DFT results

Calculations on a (131)-oriented Nb5B2N2 surface (space group Cmmm) with r2SCAN meta-GGA yield a vacuum work function of 3.60 eV. With DFT (PBEsol), we obtain for infinite-layer NiNdO2 (remark: 4f moments left out) a magnetic moment of 0.00 Bohr magnetons per atom. With r²SCAN+rVV10, we obtain for CuNi2C2 (space group R-3m) a formation energy from the elements of 0.14 eV/atom. With r2SCAN meta-GGA, we obtain for Sc3LuO6 (space group I212121) a formation energy from the elements of -3.85 eV/atom.